Simulation summary

At the LDA level, CoCu (P-6m2) shows a density of states within about 0.2 eV of the Fermi energy of 1.185 states/eV per atom, a mean Fermi velocity ⟨vF⟩ of 2.755 10⁵ m/s, a spin polarization P close to the Fermi level of -64.27 % and a highest spin moment of any atom of 1.395 μ_B. According to RPBE, Fe5Co4Ni (Cmmm) has a density of states within about 0.2 eV of the Fermi energy of 0.880 states/eV per atom, a spin polarization P close to the Fermi level of -68.93 % and a highest spin moment of any atom of 2.778 μ_B. According to revPBE, Ti4ZnPbC2 (P-6m2) has a density of states within about 0.2 eV of the Fermi energy of 0.480 states/eV per atom. At the PBE level, NbW3CN3 (P3m1) (on the lattice of VW3CN3) shows a density of states within about 0.2 eV of the Fermi energy of 0.356 states/eV per atom. According to r2SCAN, AuAg3 (Cmmm) has a density of states within about 0.2 eV of the Fermi energy of 0.261 states/eV per atom. At the PBE level, Ni3Cu3Sn2 (R-3m) (pressurized to 5 GPa) shows a density of states within about 0.2 eV of the Fermi energy of 0.416 states/eV per atom. At the revTPSS level, PdNi3Ag2Sn2 (Pm) ((010)-plane biaxial strain: +1.5%) shows a density of states within about 0.2 eV of the Fermi energy of 0.586 states/eV per atom. According to PBEsol+D3(BJ), aluminum telluride (P-3m1) has a density of states within about 0.2 eV of the Fermi energy of 0.346 states/eV per atom. At the PBE level, Sn4PbSi3 (Pmm2) (remark: doubtful) shows a density of states within about 0.2 eV of the Fermi energy of 0.152 states/eV per atom. At the r2SCAN level, LaTaP2F2 (R-3m) (remark: doubtful) shows a density of states within about 0.2 eV of the Fermi energy of 0.033 states/eV per atom. According to vdW-DF-cx, FeZnO2 (P-6m2) (on the lattice of MnZnO2) has a density of states within about 0.2 eV of the Fermi energy of 0.783 states/eV per atom, a mean Fermi velocity ⟨vF⟩ of 1.678 10⁵ m/s, a spin polarization P close to the Fermi level of -96.37 % and a highest spin moment of any atom of 3.660 μ_B. At the r2SCAN level, face-centered cubic tantalum shows a density of states within about 0.2 eV of the Fermi energy of 1.100 states/eV per atom and a mean Fermi velocity ⟨vF⟩ of 5.860 10⁵ m/s.